compound & space group & functional & remark & result \\
\hline
GeAsSe & C2/m & PET-OMAD-S+D3(BJ) (machine-learned potential) & - & Hill shear modulus 21.31 GPa; VRH Young's modulus 53.98 GPa; ν_VRH 0.266 \\
matlockite-type BaHCl & - & vdW-DF2 & - & Hill shear modulus 18.08 GPa; VRH Young's modulus 46.15 GPa; single-crystal elastic constant C11 61.68 GPa; single-crystal elastic constant C12 19.94 GPa; single-crystal elastic constant C13 24.70 GPa; single-crystal elastic constant C33 48.63 GPa \\
CsTlCl2 & #160 & PET-OMat-S (machine-learned potential) & - & Hill shear modulus 6.07 GPa; VRH Young's modulus 16.08 GPa; single-crystal elastic constant C11 21.80 GPa; single-crystal elastic constant C12 12.56 GPa; single-crystal elastic constant C13 10.71 GPa; single-crystal elastic constant C33 26.43 GPa \\
Cs2I3Br & Cm & PET-OMAD-S (machine-learned potential) & - & Hill shear modulus 2.54 GPa; VRH Young's modulus 6.89 GPa; frequency of the highest optical mode at Γ in the computed cell 160.9 cm⁻¹; ν_VRH 0.354; longitudinal sound speed in the polycrystalline material 1.702 km/s; polycrystalline transverse sound velocity 0.810 km/s \\
AsNF2 & #36 & HSE06+D3 & - & Hill shear modulus 6.53 GPa; VRH Young's modulus 17.16 GPa; ν_VRH 0.313 \\
YTi2Ir2 & #139 & SevenNet-l3i5 (machine-learned potential) & doubtful: it relaxed to a cell whose proportions differ from the given one's by over 8% & Hill shear modulus 11.70 GPa; VRH Young's modulus 34.11 GPa; single-crystal elastic constant C11 140.7 GPa; single-crystal elastic constant C12 121.5 GPa; single-crystal elastic constant C13 154.6 GPa; single-crystal elastic constant C33 217.1 GPa \\
MnCo2Pt5 & #42 & MACE-MPA-0 (machine-learned potential) & - & Hill shear modulus 72.38 GPa; VRH Young's modulus 194.9 GPa; frequency of the highest optical mode at Γ in the computed cell 207.8 cm⁻¹; ν_VRH 0.346; longitudinal sound speed in the polycrystalline material 4.334 km/s; polycrystalline transverse sound velocity 2.101 km/s \\
SrCaMg5Ag & Pm & PET-OMat-S (machine-learned potential) & - & Hill shear modulus 12.49 GPa; VRH Young's modulus 32.47 GPa; frequency of the highest optical mode at Γ in the computed cell 235.3 cm⁻¹; ν_VRH 0.300; longitudinal sound speed in the polycrystalline material 4.002 km/s; polycrystalline transverse sound velocity 2.139 km/s \\
K2Ni4TeSe3 & #38 & SevenNet-0 (machine-learned potential) & doubtful: it relaxed to a cell whose proportions differ from the given one's by over 8% & Hill shear modulus 9.17 GPa; VRH Young's modulus 24.63 GPa; frequency of the highest optical mode at Γ in the computed cell 289.1 cm⁻¹; ν_VRH 0.343; longitudinal sound speed in the polycrystalline material 2.759 km/s; polycrystalline transverse sound velocity 1.349 km/s \\
Sr4Pd2LiCuAs4 & #44 & PET-OMat-S (machine-learned potential) & - & Hill shear modulus 27.82 GPa; VRH Young's modulus 71.15 GPa; frequency of the highest optical mode at Γ in the computed cell 410.6 cm⁻¹; ΔH_mix relative to Sr2PdCuAs2 (P-6m2) and Sr2PdLiAs2 (P-6m2) 0.254 meV atom⁻¹; ν_VRH 0.279; longitudinal sound speed in the polycrystalline material 4.090 km/s \\
Au4Ag5 & I4/mmm & EAM (force field) & - & Hill shear modulus 32.65 GPa; VRH Young's modulus 89.92 GPa; single-crystal elastic constant C11 173.0 GPa; single-crystal elastic constant C12 77.67 GPa; single-crystal elastic constant C13 111.4 GPa; single-crystal elastic constant C33 150.0 GPa \\
BaHfS3 & #63 & PBEsol & - & Hill shear modulus 23.82 GPa; VRH Young's modulus 62.97 GPa; ν_VRH 0.322; longitudinal sound speed in the polycrystalline material 4.102 km/s; polycrystalline transverse sound velocity 2.104 km/s \\
Pt3Cu4 & #146 & PET-MAD-S 1.6 (machine-learned potential) & - & Hill shear modulus 47.75 GPa; VRH Young's modulus 131.3 GPa; single-crystal elastic constant C11 257.4 GPa; single-crystal elastic constant C12 147.1 GPa; single-crystal elastic constant C13 126.3 GPa; single-crystal elastic constant C33 263.7 GPa \\
Zn2CdHgTe2Se2 & C2 & Stillinger-Weber (force field) & - & Hill shear modulus 25.04 GPa; VRH Young's modulus 65.77 GPa; frequency of the highest optical mode at Γ in the computed cell 300.6 cm⁻¹; ΔH_mix relative to Zn2CdHgSe4 (I-42m) and Zn2CdHgTe4 (I-42m) 7.716 meV atom⁻¹; ν_VRH 0.313; longitudinal sound speed in the polycrystalline material 3.811 km/s \\
RbAuS2 & #127 & r²SCAN & - & Hill shear modulus 14.19 GPa; VRH Young's modulus 36.39 GPa; single-crystal elastic constant C11 37.26 GPa; single-crystal elastic constant C12 15.52 GPa; single-crystal elastic constant C13 13.46 GPa; single-crystal elastic constant C33 117.8 GPa \\
Hf3Ni2SiGe3 & #8 & PET-OMat-S (machine-learned potential) & - & Hill shear modulus 57.33 GPa; VRH Young's modulus 151.9 GPa; frequency of the highest optical mode at Γ in the computed cell 415.6 cm⁻¹; ΔH_mix relative to Hf3Ni2Si4 (C2/m) and Hf3Ni2Ge4 (C2/m) 11.26 meV atom⁻¹; ν_VRH 0.325; longitudinal sound speed in the polycrystalline material 4.611 km/s \\
Ti3Pd4In2 & P-3m1 & MACE-MPA-0 (machine-learned potential) & - & Hill shear modulus 28.85 GPa; VRH Young's modulus 80.26 GPa; single-crystal elastic constant C11 199.4 GPa; single-crystal elastic constant C12 95.24 GPa; single-crystal elastic constant C13 77.03 GPa; single-crystal elastic constant C33 207.8 GPa \\
BaSrHgBi2 & #36 & PET-OMat-S+D3(BJ) (machine-learned potential) & - & Hill shear modulus 15.35 GPa; VRH Young's modulus 39.11 GPa; frequency of the highest optical mode at Γ in the computed cell 141.4 cm⁻¹; ν_VRH 0.274; longitudinal sound speed in the polycrystalline material 2.516 km/s; polycrystalline transverse sound velocity 1.404 km/s \\
AlB2-type WB2 & #191 & MACE-MPA-0 (machine-learned potential) & - & Hill shear modulus 140.0 GPa; VRH Young's modulus 355.9 GPa; single-crystal elastic constant C11 544.2 GPa; single-crystal elastic constant C12 133.9 GPa; single-crystal elastic constant C13 143.0 GPa; single-crystal elastic constant C33 419.3 GPa \\
Rb2ThAg2Se4 & C2/m & SevenNet-l3i5 (machine-learned potential) & - & Hill shear modulus 11.82 GPa; VRH Young's modulus 30.68 GPa; ν_VRH 0.297 \\
Cd2HgSSe2 & P3m1 & PET-OMat-S (machine-learned potential) & - & Hill shear modulus 15.33 GPa; VRH Young's modulus 41.35 GPa; single-crystal elastic constant C11 70.61 GPa; single-crystal elastic constant C12 34.49 GPa; single-crystal elastic constant C13 30.86 GPa; single-crystal elastic constant C33 75.68 GPa \\
Cs4PbGe3Sb4 & Cm & PET-MAD-S 1.6+D3(BJ) (machine-learned potential) & - & Hill shear modulus 14.35 GPa; VRH Young's modulus 35.61 GPa; frequency of the highest optical mode at Γ in the computed cell 189.3 cm⁻¹; ΔH_mix relative to CsGeSb (P63mc) and CsPbSb (P63mc) 15.51 meV atom⁻¹; ν_VRH 0.241; longitudinal sound speed in the polycrystalline material 2.808 km/s \\
FrAlPo2 & C2/c & PET-MAD-S 1.6 (machine-learned potential) & doubtful: it relaxed to a cell whose proportions differ from the given one's by over 8% & Hill shear modulus 6.34 GPa; VRH Young's modulus 15.34 GPa; ν_VRH 0.210; longitudinal sound speed in the polycrystalline material 1.708 km/s; polycrystalline transverse sound velocity 1.035 km/s; Debye temperature from elastic constants 94.44 K \\
NaSe & P63/mmc & LDA & - & Hill shear modulus 11.68 GPa; VRH Young's modulus 31.02 GPa; single-crystal elastic constant C11 45.38 GPa; single-crystal elastic constant C12 30.98 GPa; single-crystal elastic constant C13 14.46 GPa; single-crystal elastic constant C33 60.43 GPa \\
Mg2V3O8 & #12 & PET-OMat-S (machine-learned potential) & - & Hill shear modulus 46.58 GPa; VRH Young's modulus 125.0 GPa; ν_VRH 0.342; longitudinal sound speed in the polycrystalline material 7.137 km/s; polycrystalline transverse sound velocity 3.496 km/s; Debye temperature from elastic constants 525.0 K \\
Gd3Ag3Si2Ge & #189 & SevenNet-0 (machine-learned potential) & - & Hill shear modulus 30.89 GPa; VRH Young's modulus 82.27 GPa; single-crystal elastic constant C11 113.5 GPa; single-crystal elastic constant C12 56.58 GPa; single-crystal elastic constant C13 67.22 GPa; single-crystal elastic constant C33 127.7 GPa \\
Ti2TaSn & P4/mmm & PET-OMat-S (machine-learned potential) & - & Hill shear modulus 57.69 GPa; VRH Young's modulus 150.3 GPa; single-crystal elastic constant C11 172.2 GPa; single-crystal elastic constant C12 122.6 GPa; single-crystal elastic constant C13 86.64 GPa; single-crystal elastic constant C33 207.7 GPa \\
FePdSb4 & #14 & PET-OMat-S (machine-learned potential) & - & Hill shear modulus 25.22 GPa; VRH Young's modulus 68.16 GPa; ν_VRH 0.351; longitudinal sound speed in the polycrystalline material 3.689 km/s; polycrystalline transverse sound velocity 1.766 km/s; Debye temperature from elastic constants 210.3 K \\
Hf3Co2Si2Ge & Cmc21 & SevenNet-0 (machine-learned potential) & - & Hill shear modulus 44.82 GPa; VRH Young's modulus 123.3 GPa; frequency of the highest optical mode at Γ in the computed cell 377.9 cm⁻¹; ΔH_mix relative to Hf3Co2Si3 (Cmcm) and Hf3Co2Ge3 (Cmcm) 8.234 meV atom⁻¹; ν_VRH 0.376; longitudinal sound speed in the polycrystalline material 4.643 km/s \\
Zn3Sb2O6 & #14 & r²SCAN & - & Hill shear modulus 17.55 GPa; VRH Young's modulus 42.20 GPa; frequency of the highest optical mode at Γ in the computed cell 753.6 cm⁻¹; ν_VRH 0.203; longitudinal sound speed in the polycrystalline material 3.075 km/s; polycrystalline transverse sound velocity 1.878 km/s \\
FeMoCo16 & C2/m & PET-OMat-S (machine-learned potential) & - & Hill shear modulus 90.43 GPa; VRH Young's modulus 231.9 GPa; frequency of the highest optical mode at Γ in the computed cell 260.0 cm⁻¹; ΔH_mix relative to FeCo8 (I4/mmm) and MoCo8 (I4/mmm) 7.266 meV atom⁻¹; ν_VRH 0.282; longitudinal sound speed in the polycrystalline material 5.726 km/s \\
Ta2Co3Ru & #166 & PET-OMat-S (machine-learned potential) & - & Hill shear modulus 107.7 GPa; VRH Young's modulus 280.8 GPa; frequency of the highest optical mode at Γ in the computed cell 348.2 cm⁻¹; ν_VRH 0.304; longitudinal sound speed in the polycrystalline material 5.375 km/s; polycrystalline transverse sound velocity 2.853 km/s \\